Calculated properties

At the DFT (PBEsol) level, a neutral cobalt vacancy (V_{Co}) in CoTi2 (space group I4/mcm, tetragonal) (24-atom supercell, Co-rich conditions) shows a defect formation enthalpy ΔH_f of 2.4 eV.
At the r2SCAN meta-GGA level, a neutral carbon vacancy (Vac_{C}) (site 2 of 3) in VHf4C5 (space group R-3m, rhombohedral) (supercell of 30 atoms) shows a density of states N(E) averaged over approximately E_F ± 0.4 eV of 0.205 states/eV per atom.
According to HISS, the (100) surface of TaGdNaKO5 (space group P4/nmm, tetragonal) (11.3 Å slab) has an ionisation energy of 5.5 eV.
According to HSE06 hybrid DFT, Nb substituting for Zn in ilmenite-type ZnGeO3 (space group R-3) (1 in 8) (remark: doubtful: the moment doesn't fit the electron count, so bands are partly filled on this k-mesh) has a calculated widest band gap in the vicinity of the Fermi level of 4.040 eV, a calculated highest occupied to lowest unoccupied eigenvalue gap of 0.000 eV, a total magnetization of the cell of 2.75 μB and a largest local magnetic moment (spin contribution) of 1.975 μB.